Computed values

## 4H-carborundum, F–P complex (FC–PSi), lowest-energy configuration for each charge state
DD-r²SCAN results
remark: not checked against measurements
relaxation volume (charge 0): 5.6 Å³
slope of the formation energy with tensile biaxial strain in the (001) plane (charge 0): 30 meV/%
slope of the formation energy with tensile strain under uniaxial stress along [100] (charge 0, minimum over orientations): -75 meV/%
slope of the formation energy with tensile strain under uniaxial stress along [100] (charge 0, maximum over orientations): 160 meV/%

## host In-O bond close to the interface of an amorphous Al2O3 film on amorphous InGaZnO4, 2.0 Å into the amorphous InGaZnO4 from interface 1, total charge 0, reaction: among the atoms of In-O + HF, a step that breaks In-O, In-O, In-O, In-O, Zn-O, O-Al and O-H and forms In-O, In-O, In-F, In-O, O-Al, O-Al and O-H
RPBE + transition-state theory with a kT/h prefactor results
remark: one path at one site in one model; a more direct path may be much lower; not checked against measurements
log10 of the zero-point-corrected forward rate per second (at 125 °C): 4.8
log10 of the zero-point-corrected forward rate per second (at 400 °C): 8.3
log10 of the zero-point-corrected reverse rate per second (at 125 °C): 1.1
log10 of the zero-point-corrected reverse rate per second (at 400 °C): 6.1

## Sc at the (10-12)[1-210] symmetric tilt boundary in hexagonal close-packed Ru, replacing Ru, 2.92 solute atoms per nm²
PBEsol + Landauer transport results
remark: the same calculation in r2SCAN missed its lab check on pure metals' clean boundaries; may not be converged
specific resistance added to the clean boundary's: 0.048 fΩ m²
specific resistance: 0.592 fΩ m²
mean electron reflection probability: 50.6 %
Landauer conductance per area: 0.8550 ×10¹⁵ S/m²

## the gas-phase reaction Mo(OiPr)6 → Mo(OH)(OiPr)5 + propene
PBE0-D3(BJ) results
remark: not checked against measurements
reaction enthalpy at 298 K: 82.3 kJ/mol
reaction entropy at 298 K and 1 bar: 190 J/(mol K)

## Mg and Si co-doped wurtzite AlN (12.5% and 12.5% of cation sites, respectively), 0 GPa, one Al36Mg6Si6N48 quasirandom supercell, spatially uniform +P to −P switching through P6_3/mmc
r2SCAN results
remark: the same calculation in r2SCAN+rVV10 missed its lab check; real films switch at far lower fields
intrinsic coercive field from the path's steepest slope (forward): 33.1 MV/cm
intrinsic coercive field from the path's steepest slope (backward): 32.6 MV/cm

## α-Al2O3(0001), hydroxylated, 15.3 bridging OH groups/nm², reaction O-H* + Ru(EtCp)(dmpd) → O-Ru(EtCp)* + Hdmpd (first ligand exchange; dmpd = 2,4-dimethylpentadienyl), in-plane supercell area 1.37 nm²
r²SCAN+rVV10 results
remark: not checked against measurements
adsorption energy before reaction (negative if bound): -1.04 eV
reaction energy (from the separated reactants to the separated products): 0.95 eV
reaction energy (from the separated reactants to the separated products, at the best site found): 0.56 eV
reaction energy (from the separated reactants to the adsorbed products, before desorption): 1.19 eV

## an isolated pair of neutral B and In atoms, lowest electronic state found, classical scattering by the repulsive part of the potential, by centre-of-mass energy
scalar-relativistic Hartree-Fock results
remark: not checked against measurements
momentum-transfer cross section (at 100 eV): 2.60 Å²
momentum-transfer cross section (at 300 eV): 1.45 Å²
momentum-transfer cross section (at 1000 eV): 0.673 Å²
momentum-transfer cross section (at 3000 eV): 0.286 Å²

## anatase-phase TiO2 with 2 Ti replaced by Sc and 2 O replaced by F in a cell of 8 formula units, lowest-energy arrangement identified, zero stress, space group C2/m, ideal anatase setting with a ≤ b, monodomain, clamped (constant-strain) response at 0 K
r²SCAN+rVV10 with PBEsol's Born charges and ε∞ results
remark: this method missed its lab check
mean static permittivity: 32.7
static permittivity along a: 39.1
static permittivity along b: 41.4
static permittivity along c: 17.5

## Si in place of one Nb atom in the top plane of the Nb(110) surface
RPBE on rescaled rev-vdW-DF2 geometries results
remark: the same calculation in rev-vdW-DF2 missed its lab check on pure metals
substitution energy (Si taken from solid Si, Nb returned to solid Nb): -1.31 eV
segregation energy (from the like site 4.6 Å deep, negative if this site is favored): -0.27 eV

## the reaction CH3CHCH* → CH2CHCH* + H* on Al/Ir-terminated IrAl(110)
harmonic transition-state theory on rev-vdW-DF2 results
remark: this method missed its lab check on barriers
log10 of the forward rate constant in s⁻¹ (200 °C): 3.8
log10 of the forward rate constant in s⁻¹ (300 °C): 5.4
log10 of the forward rate constant in s⁻¹ (400 °C): 6.5
log10 of the backward rate constant in s⁻¹ (300 °C, per site at unit coverages): 4.6

## tantalum disilicide (P6222), vacancy-assisted Na migration, substitutional on the Si site, paired with V_Si
RPBE on r²SCAN geometries results
remark: not checked against measurements; activation energies built on it missed their lab check
migration barrier (along [001]): 1.36 eV
upper bound on the migration barrier (in all three dimensions): 1.53 eV
top of the highest hop in which the guest moves (above the lowest guest-vacancy pair): 0.09 eV

## zinc-blende gallium monoarsenide, missing Ga atom (VGa), charge -1, spin 1, about C3v symmetry, nucleus: As with 3 Ga at 2.44 to 2.46 Å, with the most spin, mean of 3 alike
HSE06 results
remark: probably depends on the cell's size; rough, as it's sensitive to the k-mesh
quadrupole coupling eQVzz/h of ⁷⁵As: 57.7 MHz
field-gradient asymmetry η: 0.06

## isolated system of one neutral osmium atom and one neutral gold atom, lowest electronic state found, interaction energy divided by the bare nuclear Coulomb repulsion
scalar-relativistic r²SCAN results
remark: not checked against measurements; lacks spin-orbit coupling, which matters here
screening function (1.2 Å apart): 0.00174
screening function (1.3 Å apart): 0.00119
screening function (1.4 Å apart): 0.000811
screening function (1.5 Å apart): 0.000545
screening function (1.6 Å apart): 0.000357
screening function (1.8 Å apart): 0.000126

## Be and Sn co-doped wurtzite AlN (12.5% and 12.5% of cation sites, respectively), zero stress, single Al36Be6Sn6N48 SQS, monodomain state
LDA results
remark: the same calculation in r2SCAN+rVV10 missed its lab check
piezoelectric constant d33: 6.9 pm/V
piezoelectric constant d31: -2.9 pm/V
piezoelectric constant d15: -3.6 pm/V
piezoelectric constant d33,f of a clamped film (along c): 5.00 pm/V

## amorphous Ga-Zn oxide (Ga:Zn = 2:1), O atom (bonded to 2 Ga and 1 Zn; 2.89 Å from the defect) at an O vacancy (charge 0; the missing O was bonded to 2 Ga and 1 Zn; nearest metals Ga at 1.5 Å, Ga at 1.7 Å, Zn at 2.2 Å, Ga at 3.2 Å and Ga at 3.3 Å)
HSE06 on r²SCAN geometries results
remark: such values missed their lab check; a learned potential made the glass
quadrupole coupling C_Q of ¹⁷O: 5.55 MHz

## gaseous Hf(OiPr)4, name: tetraisopropoxohafnium
ωB97M-V without VV10//ωB97X-D3(BJ) results
dipole moment: 0.25 D

## three-coordinated Ge defect (2 × Ge, 1 × O neighbors) near the interface of Ge(001) with Al2O3, 0.9 Å into the Ge from interface 1, the upper (001) face of Ge against Al2O3, total charge 0, reaction: Ge• + H2 → Ge-H + H
r2SCAN results
remark: one path at one site in one model; the released atom ends up bonded, not free; only H's modes are counted; not checked against measurements
zero-point correction to the forward barrier (with hydrogen): -0.079 eV
zero-point correction to the forward barrier (with deuterium): -0.056 eV
zero-point correction to the reverse barrier (with hydrogen): -0.119 eV
zero-point correction to the reverse barrier (with deuterium): -0.085 eV
zero-point correction to the reaction energy (with hydrogen): 0.040 eV
zero-point correction to the reaction energy (with deuterium): 0.028 eV

## the aqueous cleavage of the Si-O bond of Si(OH)2F-OSi(OH)3 (a cluster model of SiO2) by OH⁻, 4 further explicit waters, etchant at 1 mol/L, associative path
PBE0-D3(BJ)/SMD//B3LYP-D4 results
remark: this method missed its lab check; the change with temperature is unreliable
log10 of the Eyring rate per bond in s⁻¹ (80 °C, 1 mol/L of etchant): 6.7

## elemental tantalum (Im-3m), Ag_Ta at the (112) CTB, after shear displacement parallel to the boundary plane, starting from the ideal structure
PBEsol on r²SCAN geometries results
remark: not checked against measurements
segregation energy (on the site nearest the fault plane, negative if bound): -0.042 eV

## nitrogen substituting for oxygen in amorphous indium gallium zinc oxide (In:Ga:Zn = 1:4:1), O site, originally CN = 3 with r(O–Ga) = 1.80, 1.81, 2.03 Å, EC − EF = 0, w.r.t. ½N2 and ½O2
HSE06 (relaxed in HSE06) results
remark: a learned potential made the glass; not checked against measurements, and a related check on crystals missed; one site in one model; includes a lasting rearrangement of the glass
formation energy (charge +1): 5.39 eV

## one added water molecule (whole or as two hydroxyls) in amorphous In-Ga oxide (In:Ga = 1:5), at a site beside a void where it rests at charge 0 as two hydroxyls, with O bonded to Ga at 1.92 Å, Ga at 2.02 Å, and O bonded to In at 2.18 Å, In at 2.21 Å, Fermi level at the conduction band minimum, against water vapour
DD-PBE0 results
remark: a learned potential made the glass; not checked against measurements, and a related check on crystals missed; without dispersion; one site in one model
formation energy (charge 0): -1.21 eV

## aluminum interstitial in amorphous Zr2Al2O7, charge state +3, averaged over cells
RPA on r²SCAN's orbitals results
remark: not checked against measurements; a learned potential made the glass; from 1 of 2 cells
change from r2SCAN in the barrier to migrate 10 Å from its lowest site: -0.05 eV

## bare AlN(10-10) surface, surface Al atom (bonded to 3 N; 0.9 Å below the adsorbate-free surface's top heavy atom) beside reacted NF3 (split into N (on N) and 3 × F (on Al)), adsorbate coverage of 1.08 per nm²
HSE06 ΔSCF on r²SCAN+rVV10 geometries results
remark: its lab check passed, but had no case like this; its calibration, in a metal, may not carry over; other products may be lower
core-level Al 2p3/2 binding energy (from the vacuum level of the adsorbate-free surface, calibrated to one measured line): 78.18 eV

## interface model of orthorhombic HfO2(100) on a-Al2O3, mean line of the regular Al atoms inside the amorphous Al2O3 in a stack
PBEsol ΔSCF on HSE06 geometries results
remark: one small model of the interface
core-level Al 2p binding energy (from the valence band maximum of orthorhombic HfO2, calibrated to one measured line): 72.56 eV